DFT results

According to r²SCAN with HSE06 band edges, Mg on Er's site in ErBi2O4Cl (space group P4/mmm) (remark: 4f levels left out) has an acceptor ionization energy (0/-1) of 0.54 eV and an Ec − ε(0/-1) of 1.91 eV. At the DD-RSH-CAM level, an O-on-N substitution (O_N) in CaCN2 (space group R-3m) shows an ε(+1/0) − Ev of 4.14 eV, a donor ionization energy (+1/0) of 2.11 eV, an acceptor ionization energy (0/-1) of 4.25 eV and an Ec − ε(0/-1) of 1.99 eV.